[Boltzmann equation in PET-MAD, on a structure that the potential relaxed and DFT didn't] Ca2PF (Pnma), temperature: 300, grain: 20: direction-averaged κ_L for 20 nm grains at room temperature from the phonon BTE with an MLIP = 2.31 W/m·K
[r2SCAN meta-GGA] NaInNb(PO4)3 (R3c): V/N = 13.7 Å³/atom
[r2SCAN meta-GGA] AlB (R-3m): intrinsic resistivity at 300 K = 4.2 μΩ cm
[r2SCAN meta-GGA] (102)-oriented PtInGe surface (P4/nmm): surface energy σ = 0.98 J/m2
[HSE06 hybrid DFT] NbO(AsO4) (P4/n): phonon thermal conductivity along a at room temperature from the BTE with HSE06 force constants = 9.80 W/m·K, κ_ph,b (300 K, HSE06 BTE) = 9.80 W/m·K, lattice thermal cond. κ_latt ∥ c (T = 300 K, HSE06, Boltzmann eq.) = 4.45 W/m·K, phonon mean free path at which the normalized cumulative κ_L reaches 0.5 (BTE with HSE06, T = 300 K) = 29.9 nm, mean phonon thermal conductivity κ_ph at room temperature for isotopically pure material (Boltzmann transport, HSE06) = 8.03 W/m·K, relative weight of the four-phonon channel in the scattering of phonons that carry heat, from HSE06-based Boltzmann transport at room temperature = 8.1 %
[r2SCAN meta-GGA] (102)-oriented BiCuOSe surface (P4/nmm): surface energy σ = 0.46 J/m2
[HSE06 hybrid DFT] Na6CdCl8 (Fm-3m): magnetic moment per atom = 0.00 μ_B/atom
[r2SCAN+rVV10] (112)-oriented LaNiIn4 surface (Cmcm), NSP calculation: surface energy σ = 1.03 J/m2